Formula & Case & Functional & Remark & Quadrupole coupling C_Q of ¹¹⁵In [MHz] & Field-gradient asymmetry η \\
\hline
low-density a-InGaZnO4 (ρ = 5.53 g/cm³) & In atom (neighbours O at 2.10, 2.11, 2.14 and 2.15 Å; H at 1.86 Å; nearest metal Zn at 3.03 Å; 1.86 Å from the defect) at interstitial H (charge -1; as H on metal; nearest metals In at 1.9 Å, In at 2.3 Å, Ga at 3.2 Å, In at 3.2 Å and In at 3.3 Å) & HSE06 on r2SCAN geometries & such values missed their lab check, which had only other elements; a learned potential made the glass; usually not the lowest form at this charge & -116 & 0.47 \\